DFT results

## the gas-phase dissociative ionization e⁻ + PdF(hfac) → PdF + hfac⁺ (rearranged) + 2 e⁻, hfac: hexafluoroacetylacetonato
ωB97M-V//ωB97X-D3(BJ) results
remark: not checked against measurements
thermochemical threshold energy at 0 K: 12.62 eV

## α-cristobalite SiO<sub>2</sub>(101) slab bearing 4.9 single silanols (≡Si-OH) per square nanometer of surface, band of the bend of OH bonded to Si (mixed with the Si-O stretch of OH bonded to Si; motion of the slab's own bonds; the lower in wavenumber of 2 such; one mode per cell) at the reacting site before the step O-SiMe3* + Al2Me6 → O-Al2Me5* + SiMe4 (earlier: SiMe3(NMe2) binds at O-H and loses NMe2 as HNMe2), 1.6 nm² cell
PBEsol results
remark: such values missed their lab check in r2SCAN+rVV10
harmonic wavenumber: 875 cm-1

## near-interface V_O for SiO<sub>2</sub> on polar 4H-SiC faces, model 4, 5.1 Å into the amorphous SiO2 from interface 1, the Si face, (0001), of 4H-SiC against SiO2, total charge 0, reaction: Si-Si + a free H atom → Si• + H-Si, or a bridge of H
r²SCAN results
remark: one path at one site in one model; may include a change elsewhere in the stack; the start is hardly a minimum; not checked against measurements
forward barrier: 0.03 eV
reaction energy (final less initial state): -2.36 eV

## 4H-SiC, F<sub>i</sub>–Cl<sub>C</sub> pair, 4H polytype, charge -1, spin 1/2, on the hexagonal site of C, about C1 symmetry, nucleus: Si with 4 C at 1.88 to 1.90 Å and 1 Si at 2.64 Å, 2.64 Å from the atom with the most spin
HSE06 results
remark: rough, as it's sensitive to the k-mesh; the isotropic part lacks core polarization
isotropic ²⁹Si hyperfine coupling a: -1.02 MHz
axial ²⁹Si hyperfine coupling b (A∥ = a + 2b): -1.47 MHz

## β-Si<sub>3</sub>N<sub>4</sub>(0001) slab with 6.0 NH<sub>2</sub> and 6.0 NH surface sites per nm², reaction N-H* + B(OiPr)3 → N-B(OiPr)2* + iPrOH (first ligand exchange), 1.50 nm² cell
HSE06-D3(BJ)//r²SCAN+rVV10 results
remark: not checked against measurements
adsorption energy before reaction (negative if bound): -0.82 eV
reaction energy (from the separated reactants to the separated products): -0.16 eV
reaction energy (from the separated reactants to the adsorbed products, before desorption): -0.59 eV
desorption energy of the gaseous product: 0.43 eV

## dissociation of adsorbed N<sub>2</sub>H<sub>4</sub> into 2 adsorbed NH<sub>2</sub> on Ru(0001) at an O precoverage of 5.9 nm⁻², 1.02 nm² cell
harmonic transition-state theory on optB88-vdW//rev-vdW-DF2 results
remark: the same calculation in rev-vdW-DF2 missed its lab check on clean surfaces' barriers; any barrier to entering the layer is left out
log10 of the reaction probability per collision from the gas (300 °C, if the layer doesn't block it): 0.0

## the reaction CH3CH2CH3* → CH3CH2CH2* + H* on Al/Cu-terminated θ-CuAl2(101)
RPBE//rev-vdW-DF2 results
remark: the reactant is unbound in this method, so this means little
activation barrier from the adsorbed reactant: 1.86 eV

## outward hopping of atomic nitrogen at the Si-terminated C54-type TiSi<sub>2</sub>(111) surface, axes a < b < c, the most weakly bound atom of an adsorbed layer of 4.4 N atoms/nm² (3 per cell), with the others left on the surface, from its most stable site 2.15 to 4.3 Å deep to that up to 2.15 Å deep
rev-vdW-DF2 results
remark: not checked against measurements; the clean surface is partly reconstructed; a lower route may have been missed; not the effective barrier, as the route passes a lower minimum that would trap the atom
energy of the saddle point relative to the starting site (without zero-point energy): 0.56 eV

## wurtzite ZnO, F<sub>O</sub>–Ag<sub>Zn</sub> pair, in its lowest form at each charge
HSE06 results
remark: not checked against measurements
lowest principal value of the elastic dipole (positive if it expands the crystal) (charge +1, Fermi level at the valence band top): 6.2 eV
middle principal value of the elastic dipole (positive if it expands the crystal) (charge +1, Fermi level at the valence band top): 10.6 eV
highest principal value of the elastic dipole (positive if it expands the crystal) (charge +1, Fermi level at the valence band top): 14.2 eV

## 2H-MoTe2 (P63/mmc) with Sb on 1% of the Te sites (2.6×10²⁰ cm⁻³), bulk layered crystal, periodic array of neutral dopants, at the undoped r2SCAN+rVV10 lattice, no spin-orbit coupling
r²SCAN on r²SCAN+rVV10 geometries results
remark: not checked against measurements; the mass is rough, as the band is strongly mixed
band velocity relative to the undoped band's (corrected for the array's band folding, at the Fermi surface): 0.97

## dissociative electron ionization of gas-phase Fe(CO)<sub>3</sub>(thf) in which the charge goes to the released oxolane, with neutral Fe(CO)<sub>3</sub> and 2 outgoing electrons, thf: tetrahydrofuran
B2GP-PLYP-D3(BJ)//ωB97X-D3(BJ) results
remark: not checked against measurements; spin-contaminated
thermochemical threshold energy at 0 K: 9.96 eV

## amorphous In-Zn-O with In:Zn = 1:3, O atom (bonded to 1 In and 3 Zn at 1.98 to 2.06 Å), defect-free, quenched sample 7
r²SCAN results
remark: such values missed their lab check; a learned potential made the glass; the sign means little, as η is near 1
quadrupole coupling C_Q of ¹⁷O: 1.32 MHz
field-gradient asymmetry η: 0.96

## clean (-111) facet of m-HfO<sub>2</sub>, band of the Hf-Cl stretch of Cl bonded to Hf (one mode per cell) at the reacting site before the step HfCl3* → HfCl2* + Cl* (earlier: HfCl4 dissociates at its bond to Cl), 1.3 nm² cell
rev-vdW-DF2 results
mean length of the stretching bonds: 2.319 Å

## 5L WS<sub>2</sub> (AbA/CaC/AcA/CaC/AcA), sites lettered from the bottom, anions in capitals
optB86b-vdW results
remark: not checked against measurements; this method probably binds layers somewhat too strongly
interlayer binding energy (per interface): 25.33 meV/Å²

## InGaZnO<sub>4</sub> (amorphous, 6.9 surface OH per nm²), Ta atom (in C6H18N3Ta; bonded to 3 N, and to 2 O of the surface) of the adsorbed product of the step O-H* + O-Ta(NMe2)4* → (O)2Ta(NMe2)3* + HNMe2 (earlier: Ta(NMe2)5 binds at O-H and loses NMe2 as HNMe2), coverage 0.86 per nm²
r²SCAN ΔSCF on r²SCAN+rVV10 geometries results
remark: not checked against measurements; one small patch, and a learned potential made the glass; the surface is metastable, as it has a lower form; the product may have lower forms; less sure for a transition metal in a compound
core-level Ta 4f7/2 binding-energy shift (relative to Ta bonded to 5 N in gaseous Ta(NMe2)5): 0.95 eV
initial-state part of the Ta 4f7/2 shift (relative to Ta bonded to 5 N in gaseous Ta(NMe2)5): 1.65 eV
final-state (screening) part of the Ta 4f7/2 shift (relative to Ta bonded to 5 N in gaseous Ta(NMe2)5): -0.70 eV

## cubic AlGa<sub>3</sub>P<sub>4</sub> (P-43m), W<sub>Al</sub> center, an ordered alloy
r²SCAN results
distance from the W atom to its nearest neighbour, P (charge +1): 2.37 Å
displacement of the W atom from the lattice site (charge +1): 0.01 Å
distance from the W atom to its nearest neighbour, P (charge 0): 2.35 Å
displacement of the W atom from the lattice site (charge 0): 0.01 Å